Sc2WCoOs4B2 (P4/mbm), plane: (0 1 0), along: 1 0 0
functional: r²SCAN
ideal shear strength: 18.7 GPa
shear strain at the peak stress: 30 %

Ba4TiTa3O12 (P4/mmm), plane: (0 0 1), along: 1 0 0
functional: GGA-PBEsol
ideal shear strength: 28.8 GPa
shear strain at the peak stress: 30 %

Sc2VNiOs4B2 (P4/mbm), plane: (0 0 1), along: 1 0 0
functional: GGA-PBEsol
ideal shear strength: 28.2 GPa
shear strain at the peak stress: 26 %

Ir2OsO6 (P42/mnm), plane: (0 0 1), along: 1 0 0
functional: GGA-PBEsol
ideal shear strength: 37.1 GPa
shear strain at the peak stress: 35 %